Computed values

r²SCAN with HSE06 band edges run on kesterite Cu2ZnGeS4 [#82], Zn vacancy (VZn), in the growth environment that most promotes this defect (remark: further charges may be stable) finished: formation energy with Fermi level at valence band top (charge -1) = 2.15 eV, formation energy with Fermi level at valence band top (charge -2) = 2.54 eV
r²SCAN with HSE06 band edges run on tetragonal perovskite BaTiO3, Ru-on-Ba substitution (RuBa) (remark: further charges may be stable; By its imaginary polar vibration the perfect crystal would distort at 0 K, and these numbers are for the undistorted form) finished: transition level above valence band (+4/+2) = 1.28 eV, transition level below conduction band (+4/+2) = 2.04 eV, transition level above valence band (0/-1) = 2.96 eV, transition level below conduction band (0/-1) = 0.35 eV, transition level above valence band (-1/-2) = 3.17 eV, transition level below conduction band (-1/-2) = 0.14 eV
r²SCAN with HSE06 band edges run on hexagonal La3AgSiSe7 [#173], Mn-on-La substitution (MnLa) (remark: further charges may be stable) finished: unpaired electrons (charge +2) = 2, unpaired electrons (charge 0) = 4, unpaired electrons (charge -1) = 5
r²SCAN+rVV10 run on SrBr2 [Pnma], (101) surface, ending in half a plane of Br over Sr finished: outer atoms move out from slab middle (Br) = 0.32 Å